Within DFT (LDA), manganese aluminum oxide spinel (remark: not the ground state) is found to have a theoretical band gap of 1.76 eV.
spinel cadmium chromium sulfide (-1% biaxial strain in the (001) plane) was studied in DFT-HSE06, where its theoretical band gap equals 1.94 eV. When unstrained CdCr2S4 (spinel, Fd-3m) is measured, the optical gap is 1.57 eV (absorption edge).
ruthenium diselenide (RuSe2) in Pnnm, #58 (on the lattice of FeSe2) was studied in WC, where its theoretical band gap equals 0.58 eV. When unstrained RuSe2 (Pa-3) is measured, the band gap is 0.9 eV.
Within DFT (LDA), O3WZn in R-3c, #167 is found to have a theoretical band gap of 0.00 eV.
Within DFT (LDA), magnesium orthotitanate (Mg2TiO4) in P4122, #91 is found to have a theoretical band gap of 3.52 eV.
LaO6Sc2Y in Cm, #8 (+1% biaxial strain in the (001) plane) was studied in DFT-PBE, where its theoretical band gap equals 3.41 eV.
Within GW (G0W0 from PBEsol), AlInO3 in R-3c, #167 is found to have a theoretical band gap of 3.67 eV.
Within DFT-HSE06, Ca2HfO6V in P4/mmm, #123 (on the lattice of Ca2TiVO6) is found to have a theoretical band gap of 0.00 eV.